First-principles data

Calculations on Sr3Hf2O7 (Ccce) with DFT (r2SCAN) yield a conduction-band density-of-states effective mass of 1.3 m_e, an effective conduction band density of states (300 K) of 3.9e+19 cm⁻³, a spacing of the two lowest CBs of 0.00 eV, a m_h of 2.5 m_e, a density-of-states mass m_d* for holes of 4.4 m_e and an effective density of states in the valence band at 300 K of 2.3e+20 cm⁻³. With r²SCAN+rVV10, we obtain for K2NaScBr6 (P2_1/c) a conduction-band density-of-states effective mass of 9.9 m_e, an effective conduction band density of states (300 K) of 7.8e+20 cm⁻³, a spacing of the two lowest CBs of 0.00 eV, a m_h of 12 m_e, a density-of-states mass m_d* for holes of 15 m_e and an effective density of states in the valence band at 300 K of 1.4e+21 cm⁻³. Calculations on ZnFe2(PO4)2 (C2/c) with r²SCAN+U yield a conduction-band density-of-states effective mass of 0.71 m_e, an effective conduction band density of states (300 K) of 1.5e+19 cm⁻³, a spacing of the two lowest conduction bands in the spin channel of the CBM of 0.17 eV, a density-of-states mass m_d* for holes of 23 m_e, an effective density of states in the valence band at 300 K of 2.8e+21 cm⁻³ and a splitting between the top valence band and the next same-spin band of 0.00 eV. With DFT (r2SCAN), we obtain for Li3Sr3La5O12 (Pm) a conduction-band density-of-states effective mass of 1.3 m_e, an effective conduction band density of states (300 K) of 3.7e+19 cm⁻³, a spacing of the two lowest CBs of 0.56 eV, a m_h of 6.5 m_e, a density-of-states mass m_d* for holes of 5.3 m_e and an effective density of states in the valence band at 300 K of 3.1e+20 cm⁻³. Calculations on LiCmOSe (P4/nmm) with DFT (r2SCAN) yield a conduction-band density-of-states effective mass of 0.41 m_e, an effective conduction band density of states (300 K) of 6.5e+18 cm⁻³, a spacing of the two lowest conduction bands in the spin channel of the CBM of 0.32 eV, a m_h of 1.0 m_e, a density-of-states mass m_d* for holes of 4.5 m_e and an effective density of states in the valence band at 300 K of 2.4e+20 cm⁻³. With DFT (r2SCAN), we obtain for perovskite NaMgH3 a conduction-band density-of-states effective mass of 0.53 m_e, an effective conduction band density of states (300 K) of 9.6e+18 cm⁻³, a spacing of the two lowest CBs of 0.00 eV, a m_h of 1.3 m_e, a density-of-states mass m_d* for holes of 1.4 m_e and an effective density of states in the valence band at 300 K of 4e+19 cm⁻³. Calculations on Sr2VO(PO4)2 (Cc) with r²SCAN+U yield a conduction-band density-of-states effective mass of 5.9 m_e, an effective conduction band density of states (300 K) of 3.6e+20 cm⁻³, a spacing of the two lowest conduction bands in the spin channel of the CBM of 0.03 eV, an opposite-spin CB edge relative to the overall CB minimum of 0.82 eV, a m_h of 6.5 m_e and a density-of-states mass m_d* for holes of 9.1 m_e. Calculations on NaCa2BiCl8 (P2/m) with r²SCAN+rVV10 yield a conduction-band density-of-states effective mass of 5.0 m_e, an effective conduction band density of states (300 K) of 2.8e+20 cm⁻³, a spacing of the two lowest CBs of 0.23 eV, a m_h of 2.1 m_e, a density-of-states mass m_d* for holes of 3.5 m_e and an effective density of states in the valence band at 300 K of 1.6e+20 cm⁻³. With DFT (r2SCAN), we obtain for Mg2ScTaO6 (R3) a conduction-band density-of-states effective mass of 9.4 m_e, an effective conduction band density of states (300 K) of 7.2e+20 cm⁻³, a spacing of the two lowest CBs of 0.05 eV, a m_h of 2.7 m_e, a density-of-states mass m_d* for holes of 4.4 m_e and an effective density of states in the valence band at 300 K of 2.3e+20 cm⁻³. Calculations on SrCu2SnSe4 (I222) with r²SCAN+rVV10 yield a conduction-band density-of-states effective mass of 0.44 m_e, an effective conduction band density of states (300 K) of 7.4e+18 cm⁻³, a spacing of the two lowest CBs of 1.44 eV, a m_h of 0.47 m_e, a density-of-states mass m_d* for holes of 0.50 m_e and an effective density of states in the valence band at 300 K of 8.8e+18 cm⁻³. With r²SCAN+rVV10, we obtain for C10H24Cl4CuN4S2 (P-1) a conduction-band density-of-states effective mass of 13 m_e, an effective conduction band density of states (300 K) of 1.1e+21 cm⁻³, a spacing of the two lowest conduction bands in the spin channel of the CBM of 2.65 eV, a density-of-states mass m_d* for holes of 13 m_e, an effective density of states in the valence band at 300 K of 1.2e+21 cm⁻³ and a splitting between the top valence band and the next same-spin band of 0.32 eV. With r²SCAN+rVV10, we obtain for BaSb2Se4 (P2_1/c) a conduction-band density-of-states effective mass of 1.3 m_e, an effective conduction band density of states (300 K) of 3.6e+19 cm⁻³, a spacing of the two lowest CBs of 0.00 eV, a m_h of 1.3 m_e, a density-of-states mass m_d* for holes of 2.4 m_e and an effective density of states in the valence band at 300 K of 9.3e+19 cm⁻³. Calculations on Ba4CaH10 (R-3m) with DFT (r2SCAN) yield a conduction-band density-of-states effective mass of 1.2 m_e, an effective conduction band density of states (300 K) of 3.5e+19 cm⁻³, a spacing of the two lowest CBs of 0.28 eV, a m_h of 0.75 m_e, a density-of-states mass m_d* for holes of 0.70 m_e and an effective density of states in the valence band at 300 K of 1.5e+19 cm⁻³. With DFT (r2SCAN), we obtain for BaAlPaO5 (C2/c) a conduction-band density-of-states effective mass of 20 m_e, an effective conduction band density of states (300 K) of 2.3e+21 cm⁻³, a spacing of the two lowest CBs of 0.00 eV, a m_h of 3.6 m_e, a density-of-states mass m_d* for holes of 5.5 m_e and an effective density of states in the valence band at 300 K of 3.2e+20 cm⁻³. Calculations on Sr3LaCo4O12 (Pm) with r²SCAN+U yield a conduction-band density-of-states effective mass of 13 m_e, an effective conduction band density of states (300 K) of 1.2e+21 cm⁻³, a spacing of the two lowest conduction bands in the spin channel of the CBM of 0.03 eV, a m_h of 5.2 m_e, a density-of-states mass m_d* for holes of 4.8 m_e and an effective density of states in the valence band at 300 K of 2.7e+20 cm⁻³. Calculations on K2CuGeBr5 (Cmc21) with r²SCAN+rVV10 yield a conduction-band density-of-states effective mass of 1.7 m_e, an effective conduction band density of states (300 K) of 5.7e+19 cm⁻³, a spacing of the two lowest CBs of 0.07 eV, a m_h of 2.6 m_e, a density-of-states mass m_d* for holes of 4.8 m_e and an effective density of states in the valence band at 300 K of 2.7e+20 cm⁻³. Calculations on Fr2Se2O5 (Cm) with r²SCAN+rVV10 yield a conduction-band density-of-states effective mass of 3.2 m_e, an effective conduction band density of states (300 K) of 1.4e+20 cm⁻³, a spacing of the two lowest CBs of 0.64 eV, a m_h of 6.0 m_e, a density-of-states mass m_d* for holes of 7.1 m_e and an effective density of states in the valence band at 300 K of 4.8e+20 cm⁻³. With r²SCAN+U, we obtain for Cs6Cr2O7 (P2_1/c) a conduction-band density-of-states effective mass of 14 m_e, an effective conduction band density of states (300 K) of 1.3e+21 cm⁻³, a spacing of the two lowest conduction bands in the spin channel of the CBM of 0.00 eV, a m_h of 16 m_e, a density-of-states mass m_d* for holes of 11 m_e and an effective density of states in the valence band at 300 K of 9.5e+20 cm⁻³. With DFT (r2SCAN), we obtain for Tl3ReClF6 (P4/mbm) a conduction-band density-of-states effective mass of 0.67 m_e, an effective conduction band density of states (300 K) of 1.4e+19 cm⁻³, a spacing of the two lowest conduction bands in the spin channel of the CBM of 0.00 eV, an opposite-spin CB edge relative to the overall CB minimum of 0.04 eV, a m_h of 37 m_e and a density-of-states mass m_d* for holes of 19 m_e. Calculations on NaMg4P3 (R-3m) with DFT (r2SCAN) yield a conduction-band density-of-states effective mass of 1.5 m_e, an effective conduction band density of states (300 K) of 4.5e+19 cm⁻³, a spacing of the two lowest CBs of 0.73 eV, a m_h of 1.3 m_e, a density-of-states mass m_d* for holes of 2.3 m_e and an effective density of states in the valence band at 300 K of 8.9e+19 cm⁻³. Calculations on Tl2ThCl6 (P2_1/c) with r²SCAN+rVV10 yield a conduction-band density-of-states effective mass of 9.6 m_e, an effective conduction band density of states (300 K) of 7.5e+20 cm⁻³, a spacing of the two lowest CBs of 0.00 eV, a m_h of 1.9 m_e, a density-of-states mass m_d* for holes of 2.6 m_e and an effective density of states in the valence band at 300 K of 1.1e+20 cm⁻³. With DFT (r2SCAN), we obtain for Sn3O4 (P42/mbc) a conduction-band density-of-states effective mass of 0.34 m_e, an effective conduction band density of states (300 K) of 5e+18 cm⁻³, a spacing of the two lowest CBs of 0.31 eV, a m_h of 1.4 m_e, a density-of-states mass m_d* for holes of 3.0 m_e and an effective density of states in the valence band at 300 K of 1.3e+20 cm⁻³. Calculations on Na2CdCl4 (Pbam) with DFT (r2SCAN) yield a conduction-band density-of-states effective mass of 0.44 m_e, an effective conduction band density of states (300 K) of 7.3e+18 cm⁻³, a spacing of the two lowest CBs of 0.81 eV, a m_h of 3.2 m_e, a density-of-states mass m_d* for holes of 7.3 m_e and an effective density of states in the valence band at 300 K of 4.9e+20 cm⁻³. With DFT (r2SCAN), we obtain for BaMg2Ti2O7 (Imm2) a conduction-band density-of-states effective mass of 4.3 m_e, an effective conduction band density of states (300 K) of 2.2e+20 cm⁻³, a spacing of the two lowest CBs of 0.25 eV, a m_h of 1.8 m_e, a density-of-states mass m_d* for holes of 4.3 m_e and an effective density of states in the valence band at 300 K of 2.2e+20 cm⁻³. With DFT (r2SCAN), we obtain for MgHgF6 (R-3) a conduction-band density-of-states effective mass of 13 m_e, an effective conduction band density of states (300 K) of 1.2e+21 cm⁻³, a spacing of the two lowest conduction bands in the spin channel of the CBM of 0.01 eV, an opposite-spin CB edge relative to the overall CB minimum of 4.46 eV, a m_h of 16 m_e and a density-of-states mass m_d* for holes of 14 m_e. Calculations on NaLaRhH5 (P4/nmm) with DFT (r2SCAN) yield a conduction-band density-of-states effective mass of 2.9 m_e, an effective conduction band density of states (300 K) of 1.3e+20 cm⁻³, a spacing of the two lowest CBs of 0.00 eV, a m_h of 1.1 m_e, a density-of-states mass m_d* for holes of 1.7 m_e and an effective density of states in the valence band at 300 K of 5.6e+19 cm⁻³. With DFT (r2SCAN), we obtain for Cs2BaCu2H6 (C2/m) a conduction-band density-of-states effective mass of 1.7 m_e, an effective conduction band density of states (300 K) of 5.5e+19 cm⁻³, a spacing of the two lowest CBs of 1.06 eV, a m_h of 2.7 m_e, a density-of-states mass m_d* for holes of 4.6 m_e and an effective density of states in the valence band at 300 K of 2.5e+20 cm⁻³. Calculations on RbK4Br5 (Immm) with r²SCAN+rVV10 yield a conduction-band density-of-states effective mass of 0.38 m_e, an effective conduction band density of states (300 K) of 5.9e+18 cm⁻³, a spacing of the two lowest CBs of 1.24 eV, a m_h of 3.2 m_e, a density-of-states mass m_d* for holes of 5.3 m_e and an effective density of states in the valence band at 300 K of 3.1e+20 cm⁻³. With r²SCAN+rVV10, we obtain for C4H6N2OS (P2_12_12_1) a conduction-band density-of-states effective mass of 6.0 m_e, an effective conduction band density of states (300 K) of 3.7e+20 cm⁻³, a spacing of the two lowest CBs of 0.00 eV, a m_h of 4.4 m_e, a density-of-states mass m_d* for holes of 6.4 m_e and an effective density of states in the valence band at 300 K of 4e+20 cm⁻³. With r²SCAN+U, we obtain for Na2BaCrO4 (I-42m) a conduction-band density-of-states effective mass of 8.4 m_e, an effective conduction band density of states (300 K) of 6.1e+20 cm⁻³, a spacing of the two lowest conduction bands in the spin channel of the CBM of 0.00 eV, a m_h of 6.5 m_e, a density-of-states mass m_d* for holes of 8.6 m_e and an effective density of states in the valence band at 300 K of 6.3e+20 cm⁻³. With r²SCAN+rVV10, we obtain for SrSnTe2 (P4/mmm) a conduction-band density-of-states effective mass of 0.37 m_e, an effective conduction band density of states (300 K) of 5.7e+18 cm⁻³, a spacing of the two lowest CBs of 0.00 eV, a m_h of 0.087 m_e, a density-of-states mass m_d* for holes of 0.13 m_e and an effective density of states in the valence band at 300 K of 1.2e+18 cm⁻³. With DFT (r2SCAN), we obtain for Tl4CdU3O12 (Im-3m) a conduction-band density-of-states effective mass of 6.6 m_e, an effective conduction band density of states (300 K) of 4.2e+20 cm⁻³, a spacing of the two lowest CBs of 0.00 eV, a m_h of 0.96 m_e, a density-of-states mass m_d* for holes of 2.2 m_e and an effective density of states in the valence band at 300 K of 8.1e+19 cm⁻³.